DFT results

With r2SCAN meta-GGA, we obtain for GaAs [F-43m] (under a constant hydrostatic pressure of 8 GPa, in tension along [111], other stresses relaxed, stress and strain counted from the hydrostatic state) an enthalpy per atom at 15% tensile strain relative to zero strain of 212.2 meV atom⁻¹, an enthalpy per atom at 17.5% tensile strain relative to zero strain of 277.4 meV atom⁻¹, an enthalpy per atom at 20% tensile strain relative to zero strain of 345.6 meV atom⁻¹, an enthalpy per atom at 21.4% tensile strain relative to zero strain of 384.0 meV atom⁻¹, an enthalpy per atom at 22.5% tensile strain relative to zero strain of 414.6 meV atom⁻¹ and an enthalpy per atom at 23.8% tensile strain relative to zero strain of 448.5 meV atom⁻¹.
Calculations on hexagonal gallium(III) nitride [#186] (wurtzite-type, uniaxial tension along [21̄1̄0] superimposed on a constant 4 GPa hydrostatic pressure, other stresses relaxed, stress and strain excluding the hydrostatic preload) with r2SCAN meta-GGA yield an enthalpy per atom at 1% tensile strain relative to zero strain of 1.0 meV atom⁻¹, an enthalpy per atom at 2.5% tensile strain relative to zero strain of 6.3 meV atom⁻¹, an enthalpy per atom at 5% tensile strain relative to zero strain of 24.5 meV atom⁻¹, an enthalpy per atom at 7.5% tensile strain relative to zero strain of 53.1 meV atom⁻¹, an enthalpy per atom at 10% tensile strain relative to zero strain of 90.5 meV atom⁻¹ and an enthalpy per atom at 12.5% tensile strain relative to zero strain of 135.2 meV atom⁻¹.
With r2SCAN meta-GGA, we obtain for cubic tungsten [#229] (stretched along [111] with all other stress components relaxed to a constant 4 GPa hydrostatic pressure, stress and strain in excess of their hydrostatic values) an enthalpy per atom at 30% tensile strain relative to zero strain of 845.5 meV atom⁻¹.
With r2SCAN meta-GGA, we obtain for cubic germanium [#227] (stretched along [100] with all other stress components relaxed to a constant 8 GPa hydrostatic pressure, stress and strain in excess of their hydrostatic values) (remark: past the first instability in r2SCAN) an enthalpy per atom at 22.5% tensile strain relative to zero strain of 351.3 meV atom⁻¹, an enthalpy per atom at 23.5% tensile strain relative to zero strain of 377.4 meV atom⁻¹, an enthalpy per atom at 25% tensile strain relative to zero strain of 416.2 meV atom⁻¹ and an enthalpy per atom at 27.5% tensile strain relative to zero strain of 477.4 meV atom⁻¹.
Calculations on MoSi2 [I4/mmm] (C11b structure, under a constant hydrostatic tension of 2 GPa, in tension along [001], other stresses relaxed, stress and strain counted from the hydrostatic state) with r2SCAN meta-GGA yield an enthalpy per atom at 1% tensile strain relative to zero strain of 2.0 meV atom⁻¹, an enthalpy per atom at 2.5% tensile strain relative to zero strain of 12.0 meV atom⁻¹, an enthalpy per atom at 5% tensile strain relative to zero strain of 44.6 meV atom⁻¹ and an enthalpy per atom at 7.5% tensile strain relative to zero strain of 92.7 meV atom⁻¹.
With r2SCAN meta-GGA, we obtain for cubic cobalt disilicide [#225] (cubic fluorite, constant equitriaxial tension of 2 GPa plus stretching along [100], other σ components relaxed, Δσ and Δε taken from the equitriaxial state) (remark: run without spin, though a magnetic state lies lower at the highest stress; past the first instability in r2SCAN) an enthalpy per atom at 15% tensile strain relative to zero strain of 88.5 meV atom⁻¹, an enthalpy per atom at 17.5% tensile strain relative to zero strain of 116.5 meV atom⁻¹, an enthalpy per atom at 20% tensile strain relative to zero strain of 147.5 meV atom⁻¹, an enthalpy per atom at 22.5% tensile strain relative to zero strain of 182.7 meV atom⁻¹, an enthalpy per atom at 25% tensile strain relative to zero strain of 222.3 meV atom⁻¹ and an enthalpy per atom at 27.5% tensile strain relative to zero strain of 265.9 meV atom⁻¹.
With r2SCAN meta-GGA, we obtain for cubic titanium mononitride [#225] (relaxed [100] tensile loading at a fixed hydrostatic pressure of −2 GPa, stress and strain measured from equilibrium at that pressure) an enthalpy per atom at 1% tensile strain relative to zero strain of 1.7 meV atom⁻¹, an enthalpy per atom at 2.5% tensile strain relative to zero strain of 9.6 meV atom⁻¹, an enthalpy per atom at 5% tensile strain relative to zero strain of 34.1 meV atom⁻¹ and an enthalpy per atom at 7.5% tensile strain relative to zero strain of 69.3 meV atom⁻¹.